Simulation summary

AuCo₂Zn₃ in Cmmm, #65 / r²SCAN / E_form -0.04 eV/atom
GeIr₂La in I4₁/amd, #141 / r²SCAN / E_form -0.87 eV/atom